DFT results

- otherwise bare Si(001)-2×1 surface with a full top layer of As atoms, neutral Sb atom on Si's site, in-plane supercell area 2.36 nm²: HSE06-D3(BJ)//r2SCAN+rVV10 (remark: r2SCAN+rVV10 missed its lab check; its electronic state is in doubt) E(layer 2) − E(layer 9) -0.28 eV, segregation energy from layer 9 to layer 3 (between dimer rows), negative if favorable -0.10 eV, segregation energy from the ninth to the fourth atomic layer (between the dimer rows), negative if favourable -0.07 eV, layer-9-to-layer-4 segregation energy, beneath-dimer-row position, negative values favour segregation 0.16 eV, E_seg(9→6), negative = favourable 0.00 eV
- Cl-covered Ge(001)-2×1, neutral Bi atom on Ge's site, 1.28 nm² cell: r2SCAN+rVV10 (remark: this method missed its lab check) E(layer 2) − E(layer 9) -0.38 eV, segregation energy from layer 9 to layer 3 (between dimer rows), negative if favorable -0.26 eV, E(layer 3, under a dimer row) − E(layer 9) -0.12 eV, segregation energy from the ninth to the fourth atomic layer (between the dimer rows), negative if favourable -0.20 eV, layer-9-to-layer-4 segregation energy, beneath-dimer-row position, negative values favour segregation 0.01 eV, E_seg(9→6), negative = favourable -0.05 eV